Simulation summary

At the HSE06 (partly with r2SCAN force constants) + T-matrix and Boltzmann transport level, Fe incorporated on the In sublattice in rhombohedral GaInZnO4 (R3m) (ordered configuration, charge state 0, spin S = 5/2, n_def = 1 × 10²⁰ cm⁻³) (remark: the same calculation in r2SCAN missed its lab check; leaves out scattering by the defect's spin or reorientation; the real, disordered material conducts heat much less well) shows a lattice thermal conductivity at 300 K (perpendicular to c) of 26.7 W/(m K) and a lattice thermal conductivity at 300 K (along c) of 18.9 W/(m K).
According to HSE06 (partly with r2SCAN force constants) + T-matrix and Boltzmann transport, interstitial F in 4H-SiC (P63mc) (4H polytype, charge -1, no free-carrier scattering, averaged over directions) (remark: the same calculation in r2SCAN missed its lab check on dopants that give free carriers; the defect's scattering is probably a little low; from a small supercell, whose images affect the defect strongly) has a lattice thermal conductivity at 300 K (1e17 defects/cm³) of 471 W/(m K), a lattice thermal conductivity at 300 K (1e18 defects/cm³) of 468 W/(m K), a lattice thermal conductivity at 300 K (1e19 defects/cm³) of 443 W/(m K), a lattice thermal conductivity at 300 K (1e20 defects/cm³) of 319 W/(m K) and a lattice thermal conductivity at 300 K (1e21 defects/cm³) of 144 W/(m K).
At the HSE06 (partly with r2SCAN force constants) + T-matrix and Boltzmann transport level, a substitutional S impurity in diamond (C) (charge state q = 0) (remark: the same calculation in r2SCAN missed its lab check; rough, as it's largely extrapolated to long waves; from a small supercell, whose images affect the defect strongly; the force constants are rough) shows a lattice thermal conductivity at 300 K (1e21 defects/cm³) of 164 W/(m K).
According to HSE06 (partly with r2SCAN force constants) + T-matrix and Boltzmann transport, Ta incorporated on the Si sublattice in β-Si3N4 (1E20 defects/cc, defect charge +1, free-carrier scattering off) (remark: the same calculation in r2SCAN missed its lab check on dopants that give free carriers; the defect's scattering is probably a little low; this method makes the pure crystal's conductivity far too high) has a lattice thermal conductivity at 300 K (perpendicular to c) of 45.6 W/(m K) and a lattice thermal conductivity at 300 K (along c) of 87.8 W/(m K).
At the HSE06 (partly with r2SCAN force constants) + T-matrix and Boltzmann transport level, I incorporated on the P sublattice in zinc blende InP (1E20 defects/cc, defect charge +2, free-carrier scattering off) (remark: the same calculation in r2SCAN missed its lab check on dopants that give free carriers; the defect's scattering is probably a little low) shows a lattice thermal conductivity at 300 K (free paths limited by boundaries to 20 nm) of 3.49 W/(m K), a lattice thermal conductivity at 300 K (free paths limited by boundaries to 100 nm) of 6.54 W/(m K) and a lattice thermal conductivity at 300 K (free paths limited by boundaries to 1000 nm) of 10.9 W/(m K).
At the r2SCAN + T-matrix and Boltzmann transport level, B at an interstitial site in diamond cubic Si (1E20 defects/cc, defect charge +1, free-carrier scattering off) (remark: this method missed its lab check on dopants that give free carriers) shows a lattice thermal conductivity at 300 K (with only the defect's force-constant change, as if it had no mass) of 115 W/(m K).
At the PBEsol (partly with r2SCAN force constants) + T-matrix and Boltzmann transport level, vanadium incorporated on the Si sublattice in zinc blende GeSi (ordered approximant, q = -1 defect with 2 unpaired e⁻, free-carrier scattering not included) (remark: the same calculation in r2SCAN missed its lab check on dopants that give free carriers; leaves out scattering by the defect's spin or reorientation; from a small supercell, whose images affect the defect strongly; the real, disordered material conducts heat much less well) shows a lattice thermal conductivity at 300 K (1e17 defects/cm³) of 108 W/(m K), a lattice thermal conductivity at 300 K (1e18 defects/cm³) of 104 W/(m K), a lattice thermal conductivity at 300 K (1e19 defects/cm³) of 82.2 W/(m K), a lattice thermal conductivity at 300 K (1e20 defects/cm³) of 43.5 W/(m K) and a lattice thermal conductivity at 300 K (1e21 defects/cm³) of 16.9 W/(m K).
According to PBEsol (partly with r2SCAN force constants) + T-matrix and Boltzmann transport, Hf incorporated on the Ga sublattice in β-Ga2O3 (octahedral Ga site, +1 charge state, phonon-carrier scattering neglected, defect concentration 1×10²⁰ cm⁻³, lattice parameters b < c < a) (remark: the same calculation in r2SCAN missed its lab check on dopants that give free carriers; the defect's scattering is probably a little low) has a lattice thermal conductivity at 300 K (along a) of 10.1 W/(m K), a lattice thermal conductivity at 300 K (along b) of 16.8 W/(m K) and a lattice thermal conductivity at 300 K (perpendicular to a and b) of 12.9 W/(m K).
According to HSE06 (partly with r2SCAN force constants) + T-matrix and Boltzmann transport, Sb incorporated on the Ga sublattice in ZB GaAs (with 1 × 10²⁰ cm⁻³ of charge-neutral defects) (remark: the same calculation in r2SCAN missed its lab check; rough, as its electronic state depends on the k-points; the force constants are rough) has a lattice thermal conductivity at 300 K (with only the defect's mass change) of 37.7 W/(m K) and a lattice thermal conductivity at 300 K (with only the defect's force-constant change) of 17.1 W/(m K).
At the HSE06 (partly with r2SCAN force constants) + T-matrix and Boltzmann transport level, H incorporated on the O sublattice in wurtzite BeO (charge state -1, off-site H (interstitial–vacancy-like), free-carrier scattering neglected, directionally averaged) (remark: the same calculation in r2SCAN missed its lab check on dopants that give free carriers; the defect's scattering is probably a little low) shows a lattice thermal conductivity at 300 K (1e17 defects/cm³) of 382 W/(m K), a lattice thermal conductivity at 300 K (1e18 defects/cm³) of 376 W/(m K), a lattice thermal conductivity at 300 K (1e19 defects/cm³) of 327 W/(m K), a lattice thermal conductivity at 300 K (1e20 defects/cm³) of 167 W/(m K) and a lattice thermal conductivity at 300 K (1e21 defects/cm³) of 53.2 W/(m K).
According to r2SCAN + T-matrix and Boltzmann transport, the O vacancy in monoclinic HfO2 (P21/c) (threefold-coordinated O site, +2 charge state, free-carrier scattering neglected, defect concentration 1×10²⁰ cm⁻³, lattice parameters a < b < c) (remark: this method missed its lab check on dopants that give free carriers; the defect's scattering is probably a little low; the host's anharmonic force constants fit less well than usual; a lower structure may have been missed; this charge state may not be the stable one) has a lattice thermal conductivity at 300 K (along a) of 10.9 W/(m K), a lattice thermal conductivity at 300 K (along b) of 11.9 W/(m K) and a lattice thermal conductivity at 300 K (perpendicular to a and b) of 9.38 W/(m K).
According to r2SCAN + T-matrix and Boltzmann transport, C incorporated on the O sublattice in rock salt MgO (defect charge +4, off-center C resembling an interstitial next to a vacancy, scattering by free carriers excluded, 1e20 defects per cm³) (remark: this method missed its lab check on dopants that give free carriers; the defect's scattering is probably a little low) has a lattice thermal conductivity at 300 K (with only the defect's force-constant change) of 32.5 W/(m K).